{"compound": "vacuum-separated ZrO2 (010) slab containing 12 cation layers and constructed from the monoclinic structure (space group P21/c)", "system": "pristine surface", "method": "one-shot HSE06 on r2SCAN+rVV10 orbitals and geometries", "remark": "not checked against measurements; the k-mesh can miss a band edge", "mean ionization potential (IP) of the top and bottom surfaces [eV]": 8.81, "depth of the conduction band minimum below the vacuum level, averaged over both faces [eV]": 3.71, "calculated E_g (counting any surface states) [eV]": 5.10}
{"compound": "vacuum-separated Hf0.5Zr0.5O2 (-101) slab containing 8 cation layers and constructed from the monoclinic structure (space group P21/c)", "system": "ordering: alternating Hf/Zr planes, surface substitution: O → 2 F, substitutions per face per cell: 3, cell area: 35 Å²", "method": "r2SCAN+rVV10", "remark": "not checked against measurements; the k-mesh can miss a band edge", "mean ionization potential (IP) of the top and bottom surfaces [eV]": 8.50, "depth of the conduction band minimum below the vacuum level, averaged over both faces [eV]": 4.06, "calculated E_g (counting any surface states) [eV]": 4.43}
{"compound": "free-standing HfO2 slab (parent phase: polar orthorhombic Pca21, orientation: (111), cation layers: 5)", "system": "polar axis [001], coverage of 3 H2O per 45 Å² on each face, with 1 H⁺ per 45 Å² shifted from the positive face to the negative face", "method": "r2SCAN+rVV10", "remark": "not checked against measurements; sensitive to the arrangement of H; the k-mesh can miss a band edge", "ionisation potential at the positive polar surface [eV]": 6.93, "ionization energy of the negative polar surface [eV]": 5.96, "P+ surface electron affinity [eV]": 2.06, "E_vac − E_CBM at the negative polar face [eV]": 1.09, "calculated E_g (counting any surface states) [eV]": 4.87}